Computed values

In the lab, Pd2B (orthorhombic, Pnnm) shows a density of 9.93 g/cm³ (theoretical density from lattice). r²SCAN gives Pd₂B [Pbcn] a density of 9.74 g/cm³, an energy above competing phases of 9 meV/atom, a cohesive energy of 5.06 eV/atom and a states at Fermi level of 0.26 per eV per atom.

r2SCAN+U predicts that CsNiO2F [Ama2] has a density of 4.83 g/cm³.

GGA-PBEsol gives Ba₃YIn₂O₄ [P4̄2m] a density of 5.90 g/cm³, an energy above competing phases of 57 meV/atom and a states at Fermi level of 0.07 per eV per atom.

r²SCAN gives Mg₃HfTi₅O₃N₆ [I4mm] a density of 5.87 g/cm³, an energy above competing phases of 42 meV/atom, a cohesive energy of 6.25 eV/atom and a states at Fermi level of 0.23 per eV per atom.